DFT results

Crystal	Method	Remark	Result	lab value
apatite Ca<sub>5</sub>P<sub>3</sub>O<sub>12</sub>F(0001)/trigonal SrMg<sub>2</sub>N<sub>2</sub>(0001) junction	r2SCAN+rVV10 with HSE06 band edges	-	valence offset (film less substrate) -4.04 eV; conduction offset (film less substrate) 0.56 eV	-
tetragonal SnF<sub>4</sub>(001)/orthorhombic PtF<sub>4</sub>(100) junction	r2SCAN+rVV10 with HSE06 band edges	-	valence offset (film less substrate) -1.61 eV; conduction offset (film less substrate) 0.63 eV	-
F-43m CuI(100) on I-42d CuInTe2(001), fit 3	HSE06 hybrid DFT	not checked against measurements	valence offset (film less substrate) -0.05 eV; conduction offset (film less substrate) 1.67 eV	-
cubic CdSe(110)/tetragonal AlInAs<sub>2</sub>(100) [zincblende (110)] junction	r2SCAN+rVV10	not checked against measurements	valence offset (film less substrate) -0.74 eV; conduction offset (film less substrate) -0.95 eV	-
tetragonal Cu<sub>2</sub>WS<sub>4</sub>(001)/orthorhombic SrBi<sub>2</sub>Ta<sub>2</sub>O<sub>9</sub>(100) junction	r2SCAN+rVV10 with HSE06 band edges	-	valence offset (film less substrate) 1.59 eV; conduction offset (film less substrate) 0.16 eV	-
hexagonal LaSeF(10-10)/cubic Si(110) junction	r2SCAN+rVV10 with HSE06 band edges	-	valence offset (film less substrate) -1.28 eV; conduction offset (film less substrate) 0.05 eV	-
Pm-3m SrTiO3(100) on F-43m BN(100)	r2SCAN+rVV10 with HSE06 band edges	-	valence offset (film less substrate) -1.42 eV; conduction offset (film less substrate) -3.87 eV	-
F-43m InP(100) on I-42d MgGeAs2(001)	r2SCAN+rVV10 with dielectric-dependent hybrid r2SCAN band edges	not checked against measurements	valence offset (film less substrate) -0.19 eV; conduction offset (film less substrate) -0.34 eV	-
P-4m2 AlInP2(001) [zincblende (100)] on F-43m AlAs(100), fit 2	HSE06 hybrid DFT	not checked against measurements	valence offset (film less substrate) -0.13 eV; conduction offset (film less substrate) 0.07 eV	-
F-43m GaP(111)B on R3m InSe(0001)	r2SCAN+rVV10 with HSE06 band edges	-	valence offset (film less substrate) -0.62 eV; conduction offset (film less substrate) 0.47 eV	-
tetragonal ZnSnP<sub>2</sub>(100)/cubic ZnSe(100) junction, coincidence cell 2	r2SCAN+rVV10	not checked against measurements	valence offset (film less substrate) 0.16 eV; conduction offset (film less substrate) -0.32 eV	-
orthorhombic InPO<sub>4</sub>(011)/rhombohedral Ga<sub>2</sub>O<sub>3</sub>(01-12) junction	r2SCAN+rVV10 with HSE06 band edges	-	valence offset (film less substrate) 0.00 eV; conduction offset (film less substrate) -0.11 eV	-
trigonal BaZnO<sub>2</sub>(10-10)/hexagonal InGaO<sub>3</sub>(0001) junction	r2SCAN+rVV10 with HSE06 band edges	-	valence offset (film less substrate) 0.66 eV; conduction offset (film less substrate) 1.34 eV	-
tetragonal Ga<sub>2</sub>AsP(112) [zincblende (110)]/cubic Ge(110) junction, coincidence cell 2	r2SCAN+rVV10	not checked against measurements	valence offset (film less substrate) -0.71 eV; conduction offset (film less substrate) 0.32 eV	-
orthorhombic Ca<sub>2</sub>Sn(001)/trigonal CaMg<sub>2</sub>N<sub>2</sub>(0001) junction	r2SCAN+rVV10 with HSE06 band edges	-	valence offset (film less substrate) 1.95 eV; conduction offset (film less substrate) -0.97 eV	-
rock-salt KH(100)/rhombohedral NaLuS<sub>2</sub>(10-14) junction	r2SCAN+rVV10 with HSE06 band edges	-	valence offset (film less substrate) -1.36 eV; conduction offset (film less substrate) -0.10 eV	-
cubic SiGe(110)/rhombohedral CaCN<sub>2</sub>(11-20) junction	r2SCAN+rVV10 with HSE06 band edges	-	valence offset (film less substrate) 2.40 eV; conduction offset (film less substrate) -1.44 eV	-
cubic CdSe(110)/cubic Dy<sub>2</sub>O<sub>3</sub>(110) junction	r2SCAN+rVV10 with HSE06 band edges	4f levels left out	valence offset (film less substrate) 1.10 eV; conduction offset (film less substrate) -3.00 eV	-
hexagonal WSe<sub>2</sub>(0001)/tetragonal ZnCN<sub>2</sub>(110) junction	r2SCAN+rVV10 with HSE06 band edges	-	valence offset (film less substrate) 2.32 eV; conduction offset (film less substrate) -1.19 eV	-
orthorhombic SrH<sub>2</sub>(100)/tetragonal BaWO<sub>4</sub>(112) junction	r2SCAN+rVV10 with HSE06 band edges	-	valence offset (film less substrate) 2.96 eV; conduction offset (film less substrate) 0.96 eV	-
I-42d MgGeAs2(110) on I-42d AgGaSe2(110)	r2SCAN+rVV10	not checked against measurements	valence offset (film less substrate) 0.21 eV; conduction offset (film less substrate) 0.60 eV	-
cubic ZnSe(110)/tetragonal CuGaSe<sub>2</sub>(110) junction	r2SCAN+rVV10 with HSE06 band edges	-	valence offset (film less substrate) -0.71 eV	the interface of ZnSe with CuGaSe2: valence band offset 0.6 eV (in size, core-level XPS)
orthorhombic GeS(100)/rhombohedral MgCN<sub>2</sub>(11-20) junction	r2SCAN+rVV10 with HSE06 band edges	-	valence offset (film less substrate) 0.96 eV; conduction offset (film less substrate) -2.37 eV	-
Fm-3m CsH(100) on Immm CsO(010)	r2SCAN+rVV10 with HSE06 band edges	-	valence offset (film less substrate) -0.84 eV; conduction offset (film less substrate) -0.85 eV	-